First-principles data

gaseous C4H2⁺, doublet, cation of: butadiyne by ωB97X-D3(BJ) => Hirshfeld charge on each CH group 0.39 e, Hirshfeld charge on each C atom that bears no H 0.11 e, Hirshfeld spin population on each CH group 0.40, Hirshfeld spin population on each C atom that bears no H 0.10